formula & symmetry & case & functional & energy relative to the P3m1 order with 25% unlike pairs [meV/atom] \\
\hline
AlGaN$_2$ & P3m1, no. 156 & P3m1 atomic arrangement with 38% mixed pairs & PET-MAD-S 1.6+D3(BJ) (machine-learned potential) & -0.164 \\